With optB86b-vdW on r2SCAN geometries, we obtain for diffusion of interstitial Zn in TaN in No. 189 (remark: not checked against measurements; may not be converged with the cell's size) a highest saddle-point energy along the Zn diffusion path relative to bulk Zn of 10.19 eV.

Calculations on diffusion of interstitial Pd in Zr in No. 194 with r²SCAN (remark: not checked against measurements) yield a highest saddle-point energy along the Pd diffusion path relative to bulk Pd of 0.97 eV.

With r²SCAN, we obtain for Mn migration by the interstitial mechanism in Nb in Im-3m (remark: not checked against measurements; a lower path may be missing) a highest saddle-point energy along the Mn diffusion path relative to bulk Mn of 2.85 eV.

Calculations on diffusion of interstitial Ga in TiB2 in No. 191 with r²SCAN (remark: not checked against measurements; may not be converged with the cell's size) yield a highest saddle-point energy along the Ga diffusion path relative to bulk Ga of 12.35 eV.

With r²SCAN, we obtain for diffusion of interstitial Fe in Ta in No. 136 (remark: not checked against measurements) a highest saddle-point energy along the Fe diffusion path relative to bulk Fe of 3.20 eV.